DFT results

Calculations on Pbcn-phase Hf0.5Zr0.5O2 with Y and Ta substituting 6.25% and 6.25% of the cations, respectively (coherent with the (001) plane of the polar phase at 0% biaxial strain, in its own most stable orientation, one SQS supercell (Hf14Zr14Y2Ta2O64)) with r2SCAN+rVV10 (remark: not checked against measurements) yield a calculated bandgap (counting any defect levels) of 4.6 eV.
With rev-vdW-DF2, we obtain for a single H atom bound to the Si-terminated tetragonal WSi2(112) slab already carrying 9.6 N adatoms per nm² (A = 1.24 nm²) (remark: the surface itself rearranges; the layer has a lower arrangement that the search missed; may include a further rebuilding of the surface) a net QTAIM charge on the adsorbate of -0.64 e, a ΔΦ (after minus before adsorption) of -0.02 eV and an ω_max of the adsorbate (harmonic) of 2168 cm⁻¹.
With r²SCAN, we obtain for an As vacancy near the interface of pseudomorphic In0.5Ga0.5P on GaAs(001) (4.9 Å into the GaAs from interface 1, at a site bonded to 4 Ga) (remark: one site in one model; the defect moves or rebonds away from this site; not converged with the cell's size; the same calculation in HSE06 missed its lab check) a spacing of the (q/q−1) and (q+1/q) charge transition levels, U_eff = ε(q/q−1) − ε(q+1/q), at q = -1 of 0.30 eV and a spacing of the (q/q−1) and (q+1/q) charge transition levels, U_eff = ε(q/q−1) − ε(q+1/q), at q = -2 of -0.24 eV.
Calculations on the gas-phase dissociative ionization e⁻ + NbPhF4 → NbF4⁺ + Ph + 2 e⁻ with r2SCAN-D4//ωB97X-D3(BJ) (remark: not checked against measurements) yield a reaction threshold energy from thermochemistry at 0 K of 10.80 eV.
Calculations on an Al atom (bonded to 4 O at 1.70 to 1.84 Å; 2.6 Å from the defect's centre; 4.4 Å into the amorphous Al2O3 from the interface) at an O vacancy (charge +2; 5.1 Å into the amorphous Al2O3 from the interface) in a stack of all-amorphous HfO2-on-Al2O3 stack with r2SCAN ΔSCF on HSE06 geometries (remark: atoms' shifts narrowly missed their lab check; one small model of the interface; includes a wider rearrangement of the stack; the frozen core made Al's shifts 12% off in test molecules) yield an Al 2p XPS peak shift toward higher binding energy from the average position inside the amorphous Al2O3 before the defect is introduced of 1.36 eV.
With r2SCAN ΔSCF on r2SCAN+rVV10 geometries, we obtain for an F atom (in F3S, which has no bond to the surface; bonded to S; F-S 1.58 Å; one of 2 alike) of reacted SF6 (split into F3S (with no bond to the surface), 2 × F (on In) and F (on P)) on clean (110)-oriented InP surface (surface coverage 0.68 nm⁻²) (remark: its lab check passed, but had no case like this; other products may be lower; less sure, as electrons probably drifted into a level that the hole pulls down) a F 1s binding energy (referenced to the vacuum level of the adsorbate-free surface, calibrated to one measured line) of 692.84 eV.
With HISS, we obtain for an H-treated OSi2≡Si dangling bond near the interface of the Hf0.5Zr0.5O2/SiO2 bilayer on Si(001) (bottom interface Si(001)/SiO2, no. 4, 0.5 Å on the Si side) (remark: one site in one model; a lower structure may be missing; the same calculation in HSE06 missed its lab check) an energy required to remove the H atom to a free neutral atom at fixed defect charge 0 of 3.70 eV, a BE relative to gas-phase atomic H (EF − EV = 0 in Si, positive = favorable binding) of 3.34 eV, a binding energy Eb with respect to a free H atom (EF at Si mid-gap, Eb > 0 if bound) of 3.70 eV and a H binding energy with respect to the isolated atom, Fermi energy at the conduction-band edge of Si (positive if binding is favourable) of 3.70 eV.
Calculations on free-standing 2H-MoS2 monolayer with Ca at the Mo site with r2SCAN+rVV10 with spin–orbit coupling (remark: such values missed their lab check) yield an ε(0/+) − Ev of -0.15 eV, an Ec − ε(0/+) of 1.88 eV, a vacuum-referenced (+1/0) charge transition level of -6.28 eV, an ε(-/0) − Ev of 0.82 eV, an Ec − ε(-/0) of 0.91 eV and a vacuum-referenced (0/-1) charge transition level of -5.30 eV.
With ωB97M-V/C-PCM//B3LYP-D4, we obtain for the aqueous cleavage of the Si-H bond of Si(OSiH3)2(SiH3)-H (a cluster model of silicon's native oxide) by NH2O⁻ (3 further explicit waters, etchant at 1 mol/L, associative path) (remark: this method missed its lab check; no saddle was found, so a constrained structure stands in for it) an activation free energy from the separated reactants to the first transition state (Si–O bond formation) at 25 °C of 32.5 kJ/mol.
Calculations on the reaction O-Ge(OMe)3* + Te(SiMe3)2 → O-Ge(OMe)2(Te(SiMe3))* + SiMe3(OMe) (ligand swap with a co-reactant; following O-H* + Ge(OMe)4 → O-Ge(OMe)3* + MeOH; the grafted Ge is bonded to one O of the surface) on α-cristobalite SiO2(101) with 4.9 single silanols per nm² (1.63 nm² cell) with r2SCAN+rVV10 (remark: charges from the smooth valence density) yield a net charge on the reacting Ge atom from Bader analysis of the transition state of 2.12 e, a net charge on the reacting O atom from Bader analysis of the transition state of -1.27 e, a net charge on the reacting Te atom from Bader analysis of the transition state of -0.58 e and a net charge on the reacting Si atom from Bader analysis of the transition state of 2.60 e.
With HSEsol, we obtain for Nb replacing Zr paired with Y replacing Zr in m-zirconium(IV) oxide (most favourable atomic arrangement for each defect charge) (remark: the supercell may bias an open shell's anisotropy; not checked against measurements) a dΔE_f/dε for (001) in-plane biaxial strain (positive in tension), q = +1, εF = 0 at the VBM of -32 meV/% and a slope of defect formation energy vs. tensile strain, uniaxial stress along [100], charge +1, Fermi level at the valence band edge of 9 meV/%.
Calculations on COOH adsorbed on Rh(211) with a precoverage of 2.8 CH2CHCH2 nm⁻² (A = 1.07 nm²) with rev-vdW-DF2 (remark: this method missed its lab check on clean surfaces) yield a ΔEf (vs. H2O(g), CH4(g), H2(g)) of 1.17 eV and a shift in adsorption energy vs. the clean surface (positive if weaker) of 0.20 eV.